Formula & Case & Method & Remark & Infrared band strength per cell for out-of-plane polarisation [km/mol] \\
\hline
α-cristobalite SiO2(101) with 4.9 single silanols per nm² & band of the O-H stretch of hydrogen-bonded OH bonded to Si (one mode per cell) at the reacting site after the step In-O-H* + HfCl4 → In-O-HfCl3* + HCl (earlier: InMe3 binds at O-H and loses Me as CH4, then H2O replaces the grafted group's Me with OH, releasing CH4 (twice)), 1.6 nm² cell & rev-vdW-DF2 & not checked against measurements; the product may have lower forms & 220 \\
OH/H-terminated Si(100)-(2×1) (one of each per dimer, all OH on the same side of the dimer row) & band of the Si-O stretch of OH bonded to Si (2 modes per cell) at the reacting site before the step O-H* + MoO2Cl2 → O-MoO2Cl* + HCl, in-plane cell area of 1.2 nm² & r2SCAN+rVV10 & not checked against measurements & 130 \\